Calculated properties

RuNbO4 (Cmmm), +1.6% biaxial strain in the (100) plane / PBE / longest distance from O to its first shell of neighbours: 2.094 Å / strain normal to the (100) plane: -1.012 %
GeZr4O10 (I4/mmm) / PBEsol / calculated band gap: 0.19 eV
KCu4In6 (P-6m2) / PET-OMAD-S (machine-learned potential) / bulk modulus: 56 GPa
zinc metasilicate (Pnma) / r²SCAN / hole mass (harmonic mean over directions): 2.063 m_e
SnGe3Se4, two-dimensional (2D) nanosheet, -0.8% biaxial strain in its plane / PBE+SOC / mean electron effective mass: 0.18 m_e
half-Heusler yttrium platinum antimonide / PBEsol / shear modulus (Hill average): 53.20 GPa / Young's modulus (Hill average): 137.5 GPa / elastic constant C11: 179.9 GPa / elastic constant C12: 75.90 GPa / elastic constant C44: 54.03 GPa
PdCd3 (Pm-3m), on the lattice of ZrCd3 / PBE / density of states within about 0.2 eV of the Fermi level: 0.328 states/eV per atom / mean Fermi velocity: 11.67 10⁵ m/s / shear modulus (Hill average): 12.63 GPa / Young's modulus (Hill average): 34.25 GPa / elastic constant C11: 49.22 GPa / elastic constant C12: 34.77 GPa
BiSbSe3, two-dimensional (2D) nanosheet, +1.2% biaxial strain in its plane / SevenNet-l3i5+D3(BJ) (machine-learned potential) / energy relative to the unstrained cell: 1.679 meV/atom / mean in-plane stress, positive in tension: 0.773 N/m
EuTa2O6 (P4/mmm), -2.4% biaxial strain in the (001) plane / PBE / strain normal to the (001) plane: 1.611 %
H2YGaO4 (Pm), -1% biaxial strain in the (001) plane / PBE (remark: doubtful) / hole mass (harmonic mean over directions): 1.931 m_e
Ir3In (Pm-3m) / rev-vdW-DF2 / Poisson's ratio (Hill average): 0.346 / longitudinal speed of sound in a polycrystal: 4.539 km/s / transverse speed of sound in a polycrystal: 2.204 km/s / elastic Debye temperature: 294.6 K
SrCaMg4Bi4 (P2/m) / PBE (remark: doubtful: it includes the strain energy of another functional's geometry) / formation energy: -0.54 eV/atom